monoclinic La$_3$WO$_7$ (space group No. 11) by r2SCAN+U → W-site V$_{zz}$ -9.37 ×10²¹ V/m², W quadrupolar asymmetry parameter η$_Q$ 0.83
cubic MgAgZnAl (space group No. 216) by r²SCAN → volume per atom 16.5 Å³ per atom
rhombohedral AuScS$_2$ (space group No. 166) by r²SCAN → modulus of the sulfur nuclear quadrupole coupling e²Qq/h 12.0 MHz, S NQR frequency ν$_{NQR}$ (highest line) 5.99 MHz
ErAgPb (space group P-62m) by r²SCAN → interband ε$_2$ at 3 eV 19, interband ε$_2$ at 5 eV 7.2